Simulation summary

r²SCAN+rVV10 run on hydroxylated m-HfO2(-111) surface with terminal OH, bridging OH and H2O coverages of 2.3, 2.3 and 2.3 nm⁻², surface O atom (bonded to Hf, and to Si of the adsorbate; accepting an H bond from O; 0.3 Å below the adsorbate-free surface's top heavy atom) beside the adsorbed product of the step O-H* + SiH2(NEt2)2 → O-SiH2(NEt2)* + HNEt2, surface coverage 0.76 nm⁻² (remark: the product may have lower forms) finished: oxygen–hafnium bond length = 2.10 Å, O–Si bond length to the adsorbate = 1.61 Å, hydrogen-bond distance to the H of the donor O–H group = 1.61 Å